First-principles data

Formula & Symmetry & Case & Functional & Remark & Result \\
\hline
Y$_{3}$IrPdAgIn$_{3}$ & P3 & magnesium atom occupying an indium lattice site, substitution level 1/9 & HSE & - & mean density of states in a window of roughly ±0.4 eV centred on E$_{F}$ 0.429 states/eV per atom \\
WMoS$_{3}$Se & P-3m1 & iodine atom occupying a selenium lattice site, substitution level 1/6 & MACE-MPA-0+D3(BJ) (machine-learned potential) & - & substitution energy E$_{sub}$ 0.98 eV \\
Ti$_{6}$GaN & - & (11-20) slab, ≈12-Å-thick layer with the outermost Ti substituted by Hf, indices in the ordered crystal's lattice basis & r²SCAN & - & mean density of states in a window of roughly ±0.2 eV centred on E$_{F}$ 1.035 states/eV per atom \\
VIr$_{3}$ & Pm-3m & sodium atom occupying a vanadium lattice site, substitution level 1/8 & HSE & - & mean density of states in a window of roughly ±0.4 eV centred on E$_{F}$ 0.388 states/eV per atom \\
UNI & P4/nmm & sheet, 1 layer & BEEF-vdW & doubtful & mean density of states in a window of roughly ±0.2 eV centred on E$_{F}$ 1.316 states/eV per atom; spin polarization P close to the Fermi level 100 % \\
HfZr3Sn2N2 & P3m1 & Na substituting for Zr (site 1 of 3), 1 in 12 & r²SCAN & - & unit-cell parameter a 3.301 Å; length of lattice vector c 14.61 Å; avg. dopant–NN distance (3 neighbors) 2.369 Å; ΔV/V (per-atom volumes) 0.350 % \\
VGa3 & I4/mmm & Hg substituting for Ga (site 2 of 2), 1 in 27 & vdW-DF3-opt2 & - & mean density of states in a window of roughly ±0.4 eV centred on E$_{F}$ 0.350 states/eV per atom \\
(001) Mo$_{2}$RuTe$_{4}$ surface & P-1 & 14.1 Å thick layer & LDA & - & electron affinity χ 4.85 eV \\
(100) CaMgAg$_{5}$ surface & I-4m2 & 10.6 Å thick layer & MGGAC & doubtful & mean density of states in a window of roughly ±0.2 eV centred on E$_{F}$ 0.374 states/eV per atom \\
MoOI$_{3}$Cl & Cm & - & rev-vdW-DF2 & - & atomic volume 28.3 Å³/atom \\
Y$_{3}$AlN & Pm-3m & indium atom occupying an aluminum lattice site, substitution level 1/8 & optB88-vdW & - & mean density of states in a window of roughly ±0.4 eV centred on E$_{F}$ 0.385 states/eV per atom \\
Fr$_{2}$KCl$_{3}$ & P-3m1 & - & GGA-PBEsol & - & ΔE$_{f}$ -1.92 eV atom⁻¹ \\
K2AlF6 & P-3m1 & - & SG4 & doubtful: a missing or small moment may come from starting with too little spin, or none & mean density of states in a window of roughly ±0.2 eV centred on E$_{F}$ 1.438 states/eV per atom \\
(100) Rh$_{2}$PtIn surface & I4/mmm & 8.0 Å thick layer & PET-OMAD-S (machine-learned potential) & - & γ$_{surf}$ 1.77 J/m² \\
(100) Ga$_{6}$PAs$_{5}$ surface & C2 & 6.0 Å thick layer & r²SCAN & - & ionisation energy 5.36 eV \\
(10-10) Ba$_{2}$NF surface & R-3m & 10.2 Å thick layer & r2SCAN+D3(BJ) & - & electron work function 1.79 eV \\
FePt$_{9}$Ga$_{2}$ & P4/mmm & indium atom occupying a gallium lattice site, substitution level 1/8 & PBEsol+DMFT & not the ground state & largest local d moment surviving at long times in the paramagnet 2.979 μ_B; maximum equal-time d-shell moment 3.103 μ_B \\
BaAgTeF & P4/nmm & Cd substituting for Ag, 25% Cd & GGA-PBEsol & doubtful: the cells may be in different spin or electronic states, so their differences needn't come from the stated change & total magnetic moment per cell 0.468 μ_B \\
Cs$_{4}$HCl$_{2}$Br & P2/m & neutral missing chlorine atom (site 2 of 2), supercell size: 32 atoms & r²SCAN & - & average displacement of first-nearest-neighbor atoms away from the defect site 0.117 Å; largest displacement magnitude among host-lattice atoms 0.130 Å \\
zircon-type LuCrO$_{4}$ & - & neutral missing chromium atom, supercell size: 36 atoms & r²SCAN & - & mean density of states in a window of roughly ±0.4 eV centred on E$_{F}$ 0.265 states/eV per atom; total magnetic moment per cell 0.000 μ_B; largest single-site spin moment (m$_{max}$) 0.570 μ_B \\
(100) YbRu$_{2}$Si$_{2}$ surface & I4/mmm & 4.1 Å thick layer & r²SCAN & - & electron work function 4.20 eV \\
SrAg2Te2 & C2/c & (001) surface, 6.8 Å film & GGA-PBEsol & - & γ$_{surf}$ 0.16 J/m² \\
Al$_{2}$BPAs$_{2}$ & P3m1 & - & LDA & - & hole effective mass m$_{h}$* harmonically averaged over directions 0.241 mₑ \\
Y$_{3}$NiSn$_{5}$ & P31m & - & GGA-PBEsol & - & mean density of states in a window of roughly ±0.4 eV centred on E$_{F}$ 0.603 states/eV per atom \\
CaNiSi$_{3}$ & I4mm & neutral missing calcium atom, 25 atoms per supercell, pure elements as reference & GGA-PBEsol & - & formation energy 3.22 eV \\
Ca$_{2}$PdCuP$_{2}$ & P-6m2 & platinum atom occupying a palladium lattice site, substitution level 1/4 & GGA-PBEsol & doubtful & mean density of states in a window of roughly ±0.4 eV centred on E$_{F}$ 0.280 states/eV per atom \\
CuGaSi$_{2}$O$_{6}$ & R3 & neutral missing oxygen atom (next to 1 Ga and 2 Si), supercell size: 40 atoms & HSE & - & computed maximum bandgap in the neighbourhood of the Fermi energy 2.850 eV; computed highest occupied to lowest unoccupied eigenvalue gap 2.850 eV \\
Mg2Pd5PtB & I4mm & - & sX-LDA & - & mean density of states in a window of roughly ±0.4 eV centred on E$_{F}$ 0.161 states/eV per atom \\
In$_{3}$Bi$_{3}$SeS$_{7}$ & Cm & - & PET-OMAD-S (machine-learned potential) & - & v$_{t}$ (polycrystal) 1.266 km/s; θ$_{D}$ from the mean sound velocity 143.0 K \\
VB$_{2}$F$_{8}$ & C2/m & neutral copper in an interstitial position, supercell size: 33 atoms & HLE16 & - & total magnetic moment per cell 10 μ_B; largest single-site spin moment (m$_{max}$) 3.316 μ_B \\
(100) Ba$_{2}$OHI surface & C2/m & 18.2 Å thick layer & r2SCAN+D3(BJ)-ATM & - & γ$_{surf}$ 0.42 J/m² \\
(010) Pb$_{4}$SnS$_{4}$Se surface & Imm2 & 5.9 Å thick layer & HSE & - & γ$_{surf}$ 0.05 J/m² \\